amorphous InGaZnO4 with a surface OH density of 6.9 nm⁻², surface Ga atom (bonded to 4 O, and to N of the adsorbate; 0.8 Å below the adsorbate-free surface's top heavy atom) beside intact adsorbed Ti(NMe2)4, adsorbed at a surface density of 0.86 × 10¹⁴ per cm²
functional: HSE06 ΔSCF on r2SCAN+rVV10 geometries
remark: its lab check passed, but had no case like this; one small patch, and a learned potential made the glass; the surface is metastable, as it has a lower form; its calibration, in a metal, may not carry over
Ga 2p3/2 core-level binding energy (CLBE, from the surface's pre-adsorption vacuum level, aligned to one measured peak): 1121.81 eV

OH-terminated amorphous SiO2 (4.1 OH nm⁻²), reaction O-H* + SiH(NMe2)3 → O-Si(NMe2)3* + H2 (SiH(NMe2)3 = tris(dimethylamino)silane), in-plane cell area 1.45 nm²
functional: r2SCAN+rVV10
remark: not checked against measurements; one patch of a glass that a learned potential made; the slab has a lower form
E(adsorbed products) − E(separated reactants): -1.88 eV
reaction energy from the separated reactants to the separated products: -1.81 eV
reaction energy between isolated reactants and isolated products, surface annealed: -1.94 eV
product desorption energy: 0.08 eV

Mo(110) (clean surface), O atom (bonded to C, and to Mo of the surface) of intact adsorbed benzaldehyde, adsorbed at a surface density of 0.89 × 10¹⁴ per cm²
functional: RPBE ΔSCF on r2SCAN+rVV10 geometries
remark: its lab check passed, but had no case like this
O 1s binding energy (referenced to the Fermi level, calibrated to one measured line): 530.94 eV

RuO3(OH) on Ru(10-11)
functional: r2SCAN+rVV10//rev-vdW-DF2
remark: the same calculation in rev-vdW-DF2 missed its lab check; a bond is so stretched that an adsorbate may be little more than its pieces
formation energy relative to Ru(s), H2O(g) and H2(g): -0.44 eV